DFT results

crystal & case & functional & result \\
\hline
CH3CH2I adsorbed on Rh(111) precovered with 1.9 (EtCp) per nm² & 1.57 nm² cell & rev-vdW-DF2 & shortest bond from adsorbate I to surface Rh 2.67 Å; longest C-H bond length within the adsorbate 1.11 Å; C-C bond length within the adsorbate 1.50 Å; C-I bond length within the adsorbate 2.29 Å \\
I/RhAl(110) (Al/Rh termination, Cl precoverage 6.9 nm⁻²) & 1.01 nm² surface supercell & rev-vdW-DF2 & shortest bond from adsorbate I to surface Rh 2.76 Å; shortest bond from adsorbate I to surface Al 2.78 Å \\